DFT results

[DFT (PBEsol)] ordered Ta₀.₅Nb₀.₅N [P3̄m1, trigonal]: calculated band gap = 0.00 eV
[MACE-MPA-0 (machine-learned potential)] Ca₄AsPO [I4mm, tetragonal], m/n superlattice, m = 1, n = 1: bulk modulus = 57 GPa
[DFT (LDA)] ScSbSeTe₂, isolated sheet (remark: doubtful): electron affinity = 5.11 eV
[DFT (PBE)] Al₃Ga₃P₂As₄ [P4̄m2, tetragonal], m/n superlattice, m = 1, n = 1: hole mass (harmonic mean over directions) = 0.182 m_e